tetragonal SnHgNa2S4 in I-4 by r²SCAN -> bulk modulus B 31 GPa
MgPdCuSi in F-43m by MACE-MPA-0 (machine-learned potential) -> isotropic aggregate V_P 4.350 km s⁻¹, isotropic aggregate V_S 1.101 km s⁻¹, elastic Debye temperature θ_D 154.1 K
trigonal SnGe4Si7 in P3m1 by GFN1-xTB (tight binding) -> stiffness matrix element C44 31.08 GPa, Poisson's ratio ν_H in the Hill approximation 0.299, empirical-model Hv 5.321 GPa, isotropic aggregate V_P 5.850 km s⁻¹, isotropic aggregate V_S 3.133 km s⁻¹, elastic Debye temperature θ_D 364.4 K
rhombohedral ZnRbK3As2 in R3m by r²SCAN (remark: doubtful) -> static ε_r 8.0
Ag2InAlS2Se2 in C2 by PBEsol+D3(BJ) (remark: doubtful: it includes the strain energy of another functional's geometry) -> formation energy -0.48 eV atom⁻¹
Z-phase CrTaN, +1.5% biaxial strain in the (001) plane by r²SCAN+rVV10 -> theoretical band gap E_g 0.00 eV
tetragonal AgAcOS in P4/nmm by HSE -> theoretical band gap E_g 2.18 eV
tetragonal WZn2CdAs4 in I-42m, on the lattice of MgZn2WAs4 by r²SCAN -> average nearest-neighbor distance ⟨d_NN⟩ 2.440 angstrom, average Cd-site bond length (4 nearest neighbors) 2.663 angstrom
NbMoSe3Te in P3m1 by HSE -> theoretical band gap E_g 0.00 eV
orthorhombic CuTi5 in Cmmm by HSE -> mean atomic volume 16.3 Å^3/atom
MnPt7 in Fm-3m by DFT-LDA (remark: not the ground state) -> electronic DOS in a window of about ±0.2 eV centered on the Fermi energy 1.333 states/eV per atom, spin polarisation near the Fermi level 9.36 %, maximum spin magnetic moment on a single atom 3.728 μ_B
tetragonal PbBe2SiP4 in I-4 by GGA-PBEsol (remark: without LO-TO splitting) -> maximum zone-center phonon frequency (no LO-TO splitting) 626 1/cm
monoclinic Ga2In2NSb3 in Cm, at 3 GPa by PET-MAD-S 1.6 (machine-learned potential) -> mean atomic volume 25.0 Å^3/atom
cubic FeCo2Si in Fm-3m, -3.6% uniaxial strain along [001] by r²SCAN -> density 7.727 g/cm³, average nearest-neighbor distance ⟨d_NN⟩ 2.416 angstrom, minimum first-shell coordination distance d_min of Si 2.416 angstrom, longest Si–neighbour distance in the first coordination sphere 2.416 angstrom, mean lateral strain ε_lat 1.224 %
orthorhombic KH2SI in Pmma by r²SCAN -> static ε_r 4.4
triclinic VNICl3 in P-1 by r²SCANh -> theoretical minimum vertical band gap 2.019 eV